Calculations on the reaction [C5H7O2]* + HfCp(NMe2)3 → NMe2* + [C5H7O2]Hf(C5H5)(NMe2)2 (HfCp(NMe2)3 = (cyclopentadienyl)tris(dimethylamido)hafnium) at a full inhibitor layer of acetylacetone (enol) (bound by Hacac + NH2* → C5H7O2* + NH3; 3.4 per nm²), less one molecule per cell, on amorphous Si3N4 with 4.3 NH2 and 4.3 NH per nm² (1.16 nm² cell) with optB88-vdW//r²SCAN+rVV10 (remark: not checked against measurements; from a constrained structure, not a true saddle; its edge-sharing tetrahedra may be unusually reactive; one patch of a glass that a learned potential made; the slab has a lower form) yield an apparent barrier (transition state vs. separated reactants) of 3.26 eV and a ΔE‡ (from the adsorbed state) of 4.42 eV.
Calculations on the reaction MoO2Cl2 → MoO2Cl* + Cl* at a full inhibitor layer of pyridine (bound by pyridine → pyridine*; 2.5 per nm²) on bare Ru(0001) slab (slab cell with a surface area of 1.57 nm²) with r²SCAN+rVV10 (remark: not checked against measurements; a lower path may exist; the inhibitors move aside, over an unknown barrier; the top may be a constrained point on the way into the layer) yield an apparent barrier (transition state vs. separated reactants) of -0.80 eV.
With optB88-vdW//r²SCAN+rVV10, we obtain for the reaction [C7H18NO2Si]* + Ru(tmm)(CO)3 → [C7H18NO2Si]Ru(tmm)(CO)2* + CO (Ru(tmm)(CO)3 = tricarbonyl(trimethylenemethane)ruthenium) at a full inhibitor layer of (3-aminopropyl)triethoxysilane (bound by APTES + H* → SiC7H18NO2* + C2H6O; 1.4 per nm²) on amorphous SiO₂ with 4.1 OH per 100 Å² of surface (slab cell with a surface area of 1.45 nm²) (remark: not checked against measurements; an unconfirmed saddle; one patch of a glass that a learned potential made; other bonds change too; the slab has a lower form) an apparent barrier (transition state vs. separated reactants) of 0.71 eV and a ΔE‡ (from the adsorbed state) of 1.54 eV.
With ωB97M-V//r²SCAN+rVV10, we obtain for the reaction Mo(CO)6 → Mo(CO)5* + CO at a full inhibitor layer of methanesulfonic acid (bound by MeSO3H + OH* → CH3SO3* + H2O; 3.6 per nm²) on amorphous Al₂O₃ with 7.2 OH per 100 Å² of surface (slab cell with a surface area of 1.11 nm²) (remark: not checked against measurements; an unconfirmed saddle; one patch of a glass that a learned potential made; the slab has a lower form) an apparent barrier (transition state vs. separated reactants) of 2.24 eV and a ΔE‡ (from the adsorbed state) of 2.85 eV.
With r²SCAN+rVV10, we obtain for the reaction HfCpCl3 → Hf(C5H5)Cl2* + Cl* (HfCpCl3 = trichloro(cyclopentadienyl)hafnium) at a full inhibitor layer of bis(dimethylamino)dimethylsilane (bound by SiMe2(NMe2)2 → SiC4H12N* + C2H6N*; 1.3 per nm²) on bare W(110) (1.48 nm² cell) (remark: not checked against measurements) an apparent barrier (transition state vs. separated reactants) of 0.65 eV, a ΔE‡ (from the adsorbed state) of 1.22 eV and a ΔE_rxn (separated reactants → adsorbed products) of 0.48 eV.